## GaN (P6₃mc), periodically ordered alloy containing 1 In_Ga per 2 Ga lattice sites, wurtzite, charge-neutral GaInN₂ cell, space group P3m1, In occupying entire (0001) planes, (10-10)[-12-10] shear with all other stress components relaxed
r²SCAN results
shortest Ga–N bond length at peak stress among bonds present in the unstrained crystal: 1.92 Å
d_max(Ga–N) at peak stress over pairs that are neighbors at zero strain: 2.13 Å
shortest In–N bond length at peak stress among bonds present in the unstrained crystal: 2.12 Å
d_max(In–N) at peak stress over pairs that are neighbors at zero strain: 2.17 Å